First-principles data

HSE03 run on PdIn [Pm-3m], Bi substituting for Pd, 1 in 16 finished: density of electronic states g(E) within roughly 0.4 eV on either side of the Fermi level = 0.286 states/eV per atom
PBEsol run on RuNiLaGe2 [I-4m2, #119], neutral Ru-on-Ge antisite (RuGe), 25-atom supercell finished: density of electronic states g(E) within roughly 0.4 eV on either side of the Fermi level = 0.679 states/eV per atom
rVV10 run on PtSn2TiSe8 [P1, #1], neutral Sn vacancy defect (VSn) (site 2 of 2), 24-atom supercell finished: density of electronic states g(E) within roughly 0.4 eV on either side of the Fermi level = 0.292 states/eV per atom
HISS run on Zn4Mg6Ba [P-6m2, #187] finished: density of electronic states g(E) within roughly 0.4 eV on either side of the Fermi level = 0.333 states/eV per atom
mBEEF run on WRb2ClI5 [I4mm, #107] finished: density of electronic states g(E) within roughly 0.4 eV on either side of the Fermi level = 0.837 states/eV per atom
HSE06 run on AlB2-type TiB2 [P6/mmm], Cl substituting for B, 1 in 16 finished: density of electronic states g(E) within roughly 0.4 eV on either side of the Fermi level = 0.282 states/eV per atom
r2SCAN+SOC run on Al8V4Sc [I4/mmm, #139], Si-on-Al substitution (Si_Al) (10-fold site), 1 out of 16 finished: density of electronic states g(E) within roughly 0.4 eV on either side of the Fermi level = 0.577 states/eV per atom
PBEsol run on FeTaB4 [P6/mmm, #191] finished: density of electronic states g(E) within roughly 0.4 eV on either side of the Fermi level = 0.399 states/eV per atom
rVV10 run on ZrHf2S4Te2 [P3m1, #156], neutral Hf-on-Zr antisite (HfZr), 36-atom supercell finished: density of electronic states g(E) within roughly 0.4 eV on either side of the Fermi level = 0.254 states/eV per atom
rMS-RPBEl run on SnTi2 [P63/mmc, #194], Sb-on-Sn substitution (SbSn), 1 out of 12 (remark: doubtful: the average over energy may be far from the value at the Fermi level itself, and can even change the other way) finished: density of electronic states g(E) within roughly 0.4 eV on either side of the Fermi level = 0.888 states/eV per atom
HSE06 run on Cu2RuO5 [C2/m, #12] finished: density of electronic states g(E) within roughly 0.4 eV on either side of the Fermi level = 0.282 states/eV per atom
HSE06 run on La3Ru2 [R-3c], neutral La vacancy, 30-atom cell finished: density of electronic states g(E) within roughly 0.4 eV on either side of the Fermi level = 0.485 states/eV per atom
BEEF-vdW run on NbRu2NiAl2 [Amm2], Ga substituting for Al (next to 4 Al, 2 Nb, 4 Ni and 4 Ru), 25% Ga finished: density of electronic states g(E) within roughly 0.4 eV on either side of the Fermi level = 0.593 states/eV per atom
HSEsol+SOC run on Y2PtSi3 [Fmmm], neutral Pt vacancy, 24-atom cell finished: density of electronic states g(E) within roughly 0.4 eV on either side of the Fermi level = 0.307 states/eV per atom
PBEsol run on TiWNb2Si4 [Pmm2, #25], Mo-on-W substitution (MoW), 1 out of 4 finished: density of electronic states g(E) within roughly 0.4 eV on either side of the Fermi level = 0.531 states/eV per atom
HISS run on La2Pt4ZnGa3 [P-4m2], neutral Ga vacancy (5-fold site), 30-atom cell finished: density of electronic states g(E) within roughly 0.4 eV on either side of the Fermi level = 0.506 states/eV per atom
PBEsol run on PdCoGe4 [R-3m, #166] finished: density of electronic states g(E) within roughly 0.4 eV on either side of the Fermi level = 0.379 states/eV per atom
LDA+U run on ZnCu3O4 [Pm-3m] finished: density of electronic states g(E) within roughly 0.4 eV on either side of the Fermi level = 0.525 states/eV per atom
LDA run on CrS2 (chromium disulfide) [Pa-3, #205], Cl-on-S substitution (ClS), dopant: Cl, 6.25% finished: density of electronic states g(E) within roughly 0.4 eV on either side of the Fermi level = 0.466 states/eV per atom, spin polarization ratio near the Fermi energy = -35.10 %, total spin magnetic moment of the cell = 17 Bohr magnetons, highest spin magnetic moment among all atomic sites = 2.419 Bohr magnetons
LAK run on WSiC2 [R3m] finished: density of electronic states g(E) within roughly 0.4 eV on either side of the Fermi level = 0.381 states/eV per atom
r²SCAN run on Bi3Sr7O2 [I4/mmm, #139] finished: density of electronic states g(E) within roughly 0.4 eV on either side of the Fermi level = 0.419 states/eV per atom
r2SCAN+rVV10 run on PbSi5Ge6 [P3m1], neutral Ge vacancy (site 2 of 6), 36-atom cell finished: density of electronic states g(E) within roughly 0.4 eV on either side of the Fermi level = 0.168 states/eV per atom
r2SCAN+D4 run on rock-salt ytterbium arsenide, La-on-Yb substitution (LaYb), 1 out of 16 finished: density of electronic states g(E) within roughly 0.4 eV on either side of the Fermi level = 4.833 states/eV per atom
AM05 run on WNb2HfSi2 [Fmm2, #42] finished: density of electronic states g(E) within roughly 0.4 eV on either side of the Fermi level = 0.663 states/eV per atom